| compound | space group | functional | cell volume per atom [Å3/atom] |
|---|---|---|---|
| Zn₆S₂Te₃Se | Cm, #8 | DFT-PBEsol | 24 |